DFT results

AgYTeSe (space group #35) by r2SCAN meta-GGA → ρ 6.175 g/cm³, average nearest-neighbour interatomic distance 2.830 angstrom, unit cell dimension a 9.458 angstrom, unit cell dimension b 10.37 angstrom, length of lattice vector c 4.423 angstrom, mean Te–neighbor distance (5 nearest neighbors) 2.970 angstrom
GaInMo2O8 (space group #44) by r2SCAN meta-GGA → ρ 6.180 g/cm³, average nearest-neighbour interatomic distance 1.958 angstrom, unit cell dimension a 6.560 angstrom, unit cell dimension b 6.622 angstrom, length of lattice vector c 6.240 angstrom, mean Ga–neighbor distance (6 nearest neighbors) 1.992 angstrom
NiAu2Sr2O2Se2 (space group #139) by DFT (PBEsol) → ρ 8.777 g/cm³, average nearest-neighbour interatomic distance 2.477 angstrom, unit cell dimension a 3.965 angstrom, length of lattice vector c 19.68 angstrom, mean distance d_avg of the 8 nearest atoms from the Au site 2.801 angstrom
Be4Si3CN8 (space group #5) by r2SCAN meta-GGA → ρ 3.143 g/cm³, average nearest-neighbour interatomic distance 1.636 angstrom, unit cell dimension a 8.741 angstrom, unit cell dimension b 6.735 angstrom, length of lattice vector c 5.602 angstrom, angle between the a and c axes of the conventional cell 128.5 deg
Cu4Sc3YSi4 (space group #12) by r2SCAN meta-GGA → ρ 4.930 g/cm³, average nearest-neighbour interatomic distance 2.514 angstrom, unit cell dimension a 15.59 angstrom, unit cell dimension b 4.058 angstrom, length of lattice vector c 7.029 angstrom, angle between the a and c axes of the conventional cell 116.6 deg
RbTlSe (space group R3m) by r2SCAN meta-GGA → ρ 5.420 g/cm³, average nearest-neighbour interatomic distance 3.118 angstrom, unit cell dimension a 4.587 angstrom, length of lattice vector c 18.61 angstrom, mean distance d_avg of the 6 nearest atoms from the Se site 3.177 angstrom
Ga2Li2S2TeSe (space group #5) by r2SCAN meta-GGA → ρ 3.825 g/cm³, average nearest-neighbour interatomic distance 2.396 angstrom, unit cell dimension a 12.16 angstrom, unit cell dimension b 5.735 angstrom, length of lattice vector c 5.972 angstrom, angle between the a and c axes of the conventional cell 117.9 deg
HfHgTe2 (space group P3m1) by r2SCAN meta-GGA → ρ 7.457 g/cm³, average nearest-neighbour interatomic distance 3.107 angstrom, unit cell dimension a 3.971 angstrom, length of lattice vector c 10.34 angstrom, mean distance d_avg of the 3 nearest atoms from the Te site 2.883 angstrom
Na3Ca3P2Sb (space group P-62m) by r2SCAN meta-GGA → ρ 2.799 g/cm³, average nearest-neighbour interatomic distance 2.969 angstrom, unit cell dimension a 7.573 angstrom, length of lattice vector c 4.454 angstrom, mean Ca–neighbor distance (15 nearest neighbors) 3.495 angstrom
AlFrO2 (space group #227) by DFT (PBEsol) → ρ 6.854 g/cm³, average nearest-neighbour interatomic distance 2.175 angstrom, unit cell dimension a 8.176 angstrom, mean distance d_avg of the 4 nearest atoms from the Al site 1.770 angstrom
RbTlSiSe3 (space group P1) by r2SCAN meta-GGA → ρ 4.783 g/cm³, average nearest-neighbour interatomic distance 2.590 angstrom, unit cell dimension a 7.121 angstrom, unit cell dimension b 7.271 angstrom, length of lattice vector c 8.902 angstrom, mean Tl–neighbor distance (8 nearest neighbors) 3.580 angstrom
Ta2V2WFe (space group P4mm) by r2SCAN meta-GGA (remark: doubtful) → ρ 12.99 g/cm³, average nearest-neighbour interatomic distance 2.647 angstrom, unit cell dimension a 3.100 angstrom, length of lattice vector c 9.356 angstrom, mean distance d_avg of the 14 nearest atoms from the Fe site 2.835 angstrom
TiNbAlN (space group P-6m2) by r2SCAN meta-GGA → ρ 5.560 g/cm³, average nearest-neighbour interatomic distance 2.288 angstrom, unit cell dimension a 3.002 angstrom, length of lattice vector c 13.91 angstrom, mean distance d_avg of the 3 nearest atoms from the Nb site 2.191 angstrom
SnAgSr (space group #194) by DFT (PBEsol) → ρ 6.543 g/cm³, average nearest-neighbour interatomic distance 3.009 angstrom, unit cell dimension a 4.859 angstrom, length of lattice vector c 7.801 angstrom, mean distance d_avg of the 12 nearest atoms from the Sr site 3.417 angstrom
Rh2Ir2YCa (space group #44) by r2SCAN meta-GGA → ρ 11.27 g/cm³, average nearest-neighbour interatomic distance 2.790 angstrom, unit cell dimension a 5.249 angstrom, unit cell dimension b 5.335 angstrom, length of lattice vector c 7.572 angstrom, mean Ir–neighbor distance (6 nearest neighbors) 2.649 angstrom
Al3Cu2Rh (space group #65) by r2SCAN meta-GGA → ρ 6.606 g/cm³, average nearest-neighbour interatomic distance 2.564 angstrom, unit cell dimension a 4.134 angstrom, unit cell dimension b 12.44 angstrom, length of lattice vector c 3.041 angstrom, mean distance d_avg of the 12 nearest atoms from the Rh site 2.690 angstrom
InMoTiC (space group #187) by r2SCAN meta-GGA → ρ 7.670 g/cm³, average nearest-neighbour interatomic distance 2.328 angstrom, unit cell dimension a 3.105 angstrom, length of lattice vector c 14.04 angstrom, mean distance d_avg of the 3 nearest atoms from the Mo site 2.133 angstrom
Ti4CN3 (space group Amm2) by r2SCAN meta-GGA → ρ 5.100 g/cm³, average nearest-neighbour interatomic distance 2.141 angstrom, unit cell dimension a 2.923 angstrom, unit cell dimension b 5.402 angstrom, length of lattice vector c 10.12 angstrom, mean distance d_avg of the 6 nearest atoms from the Ti site 2.162 angstrom
Zr3CN2 (space group #71) by r2SCAN meta-GGA → ρ 7.001 g/cm³, average nearest-neighbour interatomic distance 2.304 angstrom, unit cell dimension a 3.274 angstrom, unit cell dimension b 4.620 angstrom, length of lattice vector c 9.838 angstrom, mean distance d_avg of the 6 nearest atoms from the Zr site 2.315 angstrom
TiSTe (space group #156) by r²SCAN+rVV10 → ρ 4.807 g/cm³, average nearest-neighbour interatomic distance 2.531 angstrom, unit cell dimension a 3.593 angstrom, length of lattice vector c 12.82 angstrom, mean distance d_avg of the 3 nearest atoms from the Ti site 2.400 angstrom
Sn7C (space group #215) by r2SCAN meta-GGA → ρ 5.883 g/cm³, average nearest-neighbour interatomic distance 2.507 angstrom, unit cell dimension a 6.197 angstrom, mean C–neighbor distance (4 nearest neighbors) 2.314 angstrom, mean Sn–neighbor distance (4 nearest neighbors) 2.754 angstrom
CuMoHf2 (space group #123) by r2SCAN meta-GGA → ρ 12.23 g/cm³, average nearest-neighbour interatomic distance 2.830 angstrom, unit cell dimension a 3.328 angstrom, length of lattice vector c 6.334 angstrom, mean distance d_avg of the 14 nearest atoms from the Cu site 3.032 angstrom
HgMg4STe4 (space group #160) by r2SCAN meta-GGA → ρ 4.393 g/cm³, average nearest-neighbour interatomic distance 2.698 angstrom, unit cell dimension a 4.479 angstrom, length of lattice vector c 54.85 angstrom, mean distance d_avg of the 4 nearest atoms from the Mg site 2.731 angstrom
Sr4K (space group #166) by r2SCAN meta-GGA → ρ 2.192 g/cm³, average nearest-neighbour interatomic distance 4.169 angstrom, unit cell dimension a 6.941 angstrom, length of lattice vector c 21.22 angstrom, mean distance d_avg of the 8 nearest atoms from the K site 4.224 angstrom
Sc4NSe3 (space group #65) by r2SCAN meta-GGA → ρ 4.949 g/cm³, average nearest-neighbour interatomic distance 2.457 angstrom, unit cell dimension a 7.542 angstrom, unit cell dimension b 10.55 angstrom, length of lattice vector c 3.632 angstrom, mean distance d_avg of the 6 nearest atoms from the N site 2.333 angstrom
Ag5Ni2 (space group #12) by r2SCAN meta-GGA → ρ 10.19 g/cm³, average nearest-neighbour interatomic distance 2.661 angstrom, unit cell dimension a 8.911 angstrom, unit cell dimension b 3.863 angstrom, length of lattice vector c 6.276 angstrom, angle between the a and c axes of the conventional cell 97.80 deg
GaZrCN (space group R3m) by r2SCAN meta-GGA → ρ 5.872 g/cm³, average nearest-neighbour interatomic distance 2.046 angstrom, unit cell dimension a 3.338 angstrom, length of lattice vector c 16.44 angstrom, mean distance d_avg of the 6 nearest atoms from the Ga site 2.521 angstrom
TlAl2Ir3Mn3Ta3 (space group #44) by r2SCAN meta-GGA → ρ 14.58 g/cm³, average nearest-neighbour interatomic distance 2.609 angstrom, unit cell dimension a 4.351 angstrom, unit cell dimension b 13.05 angstrom, length of lattice vector c 6.187 angstrom, mean Al–neighbor distance (8 nearest neighbors) 2.637 angstrom
Al2In2AsP3 (space group #160) by r2SCAN meta-GGA → ρ 3.966 g/cm³, average nearest-neighbour interatomic distance 2.444 angstrom, unit cell dimension a 4.051 angstrom, length of lattice vector c 39.90 angstrom, mean distance d_avg of the 4 nearest atoms from the P site 2.473 angstrom
Ir2V3Nb3 (space group #155) by r2SCAN meta-GGA → ρ 11.06 g/cm³, average nearest-neighbour interatomic distance 2.546 angstrom, unit cell dimension a 7.020 angstrom, length of lattice vector c 8.614 angstrom, mean Nb–neighbor distance (14 nearest neighbors) 2.892 angstrom, mean V–neighbor distance (14 nearest neighbors) 2.880 angstrom
CoZrF6 (space group R-3), at 3 GPa by r2SCAN meta-GGA → ρ 4.307 g/cm³, average nearest-neighbour interatomic distance 2.010 angstrom, mean distance d_avg of the 6 nearest atoms from the Zr site 2.012 angstrom
Pd2MgBa (space group #166) by r2SCAN meta-GGA → ρ 6.175 g/cm³, average nearest-neighbour interatomic distance 2.830 angstrom, unit cell dimension a 4.591 angstrom, length of lattice vector c 16.55 angstrom, mean distance d_avg of the 10 nearest atoms from the Pd site 3.026 angstrom